Computed values

Q: What does r2SCAN+rVV10 give for a single Ni adatom on Ru(0001) under 3% of biaxial tension?
A: The nearest-neighbour distance to Ru at the preferred adsorption site is 2.35 Å, the height above the topmost atom of the clean surface at the most stable adsorption site is 1.58 Å, the Bader charge at the most stable site is -0.01 e and the adatom local spin magnetic moment, magnitude, by Hirshfeld analysis at the energetically most favourable site is 0.49 μ_B.